Simulation summary

[r2SCAN+rVV10] Pm-3n V3Sb(110) with a P63/mmc Cr2AlC(0001) overlayer: work of separation W_sep = 5.21 J m-2, shortest interatomic distance across the interface = 2.07 Å, Φ(film) − Φ(substrate) = 0.91 eV
[r2SCAN] substitutional Pb impurity (Ge or Si site) at the Si0.75Ge0.25-on-Si(001) interface, 2D concentration of 1.69×10¹⁴ atoms per cm² (remark: the alloy is an ordered stand-in): ΔE_seg (bulk Si → interface) = -0.03 eV, dopant energy at the interface relative to that in bulk Si0.75Ge0.25 = -0.01 eV, partition energy in Si0.75Ge0.25 relative to Si = -0.02 eV, band offset shift (Si0.75Ge0.25 − Si) = 0.00 eV
[r2SCAN+rVV10] P63/mmc SrIn2P2(10-10) with a Pnnm InS(010) overlayer: work of separation W_sep = 0.70 J m-2, shortest interatomic distance across the interface = 2.56 Å, potential step due to the interface dipole = 2.66 eV
[a dielectric-dependent hybrid+SOC] BiInO3/BiScO3 on BaSnO3(001) (remark: this method failed a lab check: barrier for electrons): conduction-band offset (second layer minus the first layer) = -0.071 eV
[r2SCAN] Si(001)/SiO2 interface with a dimer and interstitial Fe, 2D concentration of 0.84×10¹⁴ atoms per cm² (remark: an idealized interface; this method failed its lab check): ΔE_seg (bulk Si → interface) = 0.12 eV, ΔV_dopant (electron energy, SiO2 − Si) = -0.07 eV
[r2SCAN with HSE06 band edges] RuO2/Cd2SeTe(110) interface (remark: this method failed a lab check: a barrier's change between two contacts on one III–V crystal; this method failed a lab check: a barrier's change between two nitrides or other such compounds on Si or Ge): electron injection barrier = -0.01 eV, hole injection barrier = 1.10 eV
[r2SCAN+rVV10] R-3 MnTiO3(0001) with a P3112 V6C5(0001) overlayer: shortest interatomic distance across the interface = 1.96 Å, potential step due to the interface dipole = 1.21 eV
[r2SCAN+rVV10 with HSE06 band edges] P63/mmc V2AlC(0001) on top of Ia-3 Dy2O3(110) (remark: this method failed a lab check: a barrier's change between two metals on one substrate; 4f levels left out): electron injection barrier = 1.12 eV, hole injection barrier = 4.37 eV
[r2SCAN+rVV10] F-43m CuI(110) on F-43m CdS(110): ideal work of separation = 0.85 J m-2, shortest interatomic distance across the interface = 2.21 Å, interface dipole barrier = -0.10 eV
[r2SCAN+rVV10] P63/mmc MoS2(0001) with a R-3m LiRhO2(0001) overlayer: work of separation W_sep = 0.53 J m-2, shortest interatomic distance across the interface = 2.71 Å, potential step due to the interface dipole = -1.52 eV
[r2SCAN+rVV10 with HSE06 band edges] P-421m AgYTe2(101) on P-3m1 Ge2Sb2Te5(0001): valence-band offset (film minus the substrate) = -0.43 eV, conduction-band offset (film minus the substrate) = 0.67 eV
[r2SCAN+rVV10] Si3N4(10−10) (α-silicon nitride type)/In(101) interface: interfacial distance = 2.47 Å